Simulation summary

Compound, System, Functional, Remark, O 1s BE shift (initial state only) vs. mean O BE of the defect-free film [eV], "ΔEB(O 1s, initial state) with respect to the same site in the defect-free cell [eV]"
InGaZnO4 in the amorphous phase, "O atom (bonded to 2 In, 1 Ga and 1 Zn; to 2 In and 1 Ga without the defect; 3.44 Å from the defect) at an O vacancy (charge 0; the missing O was bonded to 3 In and 1 Ga; nearest metals In at 1.5 Å, In at 2.1 Å, Ga at 2.5 Å, In at 2.8 Å and Ga at 3.5 Å)", r²SCAN, not checked against measurements; a learned potential made the glass; with the core hole its sign may differ, -0.12, 0.23